First-principles data

At the r2SCAN level, Fe3Pd4Cu in P4/mmm, tetragonal shows a density of 10.01 g/cm³, an energy above competing phases of 16 meV/atom, a cohesive energy of 4.41 eV/atom and a states at Fermi level of 0.45 per eV per atom. According to r2SCAN, NbV2P in P42/n, tetragonal has a density of 6.65 g/cm³, an energy above competing phases of 96 meV/atom, a cohesive energy of 5.46 eV/atom and a states at Fermi level of 0.60 per eV per atom. At the r2SCAN level, Nb5Pd4P4 in I4/m, tetragonal shows a density of 8.62 g/cm³, an energy above competing phases of 18 meV/atom, a cohesive energy of 5.60 eV/atom and a states at Fermi level of 0.41 per eV per atom. According to r2SCAN+rVV10, half-Heusler ScNiBi has a density of 8.78 g/cm³, an energy above competing phases of -139 meV/atom and a cohesive energy of 4.60 eV/atom. At the r2SCAN level, Li2Sr3Sc2O5S2 in I4/mmm shows a density of 3.86 g/cm³, an energy above competing phases of 58 meV/atom and a cohesive energy of 5.55 eV/atom. According to r2SCAN, Gd5Pt3 in P63/mcm, hexagonal has a density of 11.46 g/cm³, an energy above competing phases of 38 meV/atom, a cohesive energy of 5.62 eV/atom and a states at Fermi level of 0.78 per eV per atom. At the r2SCAN+U level, CdFe(SO4)2 in C2/m, monoclinic shows a density of 4.04 g/cm³ and an energy above competing phases of -2 meV/atom. At the r2SCAN+rVV10 level, AgHg2GaSe4 in I-42m, tetragonal shows a density of 6.96 g/cm³, an energy above competing phases of 14 meV/atom and a cohesive energy of 2.68 eV/atom. At the r2SCAN+U level, CaWO4 in I41/a shows a density of 6.13 g/cm³ and an energy above competing phases of -127 meV/atom. Measurements on it find a density of 6060 kg/m³. At the r2SCAN level, orthorhombic SiS2 in Ibam shows a density of 1.92 g/cm³, an energy above competing phases of -440 meV/atom and a cohesive energy of 4.28 eV/atom. In experiments on SiS2 (Ibam), the density is 2020 kg/m³ (298 K) and the cohesive energy is 4.21 eV per atom (heats of formation). At the r2SCAN+rVV10 level, Cs2(N3)Cl in P4/mbm, tetragonal shows a density of 3.77 g/cm³, an energy above competing phases of 1 meV/atom and a cohesive energy of 3.82 eV/atom. At the r2SCAN level, NaIrF6 in R-3, rhombohedral shows a density of 4.71 g/cm³, an energy above competing phases of -42 meV/atom and a cohesive energy of 3.76 eV/atom. According to r2SCAN+U+rVV10, Sr3Fe2O5Br2 in I4/mmm, tetragonal has a density of 5.14 g/cm³ and an energy above competing phases of -19 meV/atom. At the r2SCAN level, HfTa2C3 in Immm, orthorhombic shows a density of 13.87 g/cm³, an energy above competing phases of 4 meV/atom, a cohesive energy of 8.37 eV/atom and a states at Fermi level of 0.26 per eV per atom. According to r2SCAN+rVV10, KMgBr3 in P63/mmc, hexagonal has a density of 3.39 g/cm³ and a cohesive energy of 3.24 eV/atom. According to r2SCAN, Mn2Fe3Al3 in Immm, orthorhombic has a density of 5.66 g/cm³, an energy above competing phases of 63 meV/atom, a cohesive energy of 4.10 eV/atom and a states at Fermi level of 0.48 per eV per atom.